Simulation summary

HSE06 ΔSCF on r²SCAN+rVV10 geometries run on bare monoclinic HfO2(-111), surface Hf atom (bonded to 6 O, and to O of the adsorbate; 1.3 Å below the adsorbate-free surface's top heavy atom) beside intact adsorbed H2O2, coverage 0.76 per nm² (remark: its lab check passed, but had no case like this; at best metastable, as a reacted form is lower; less sure for a transition metal in a compound) finished: core-level Hf 4f7/2 binding-energy shift (relative to the substrate's own line) = 0.06 eV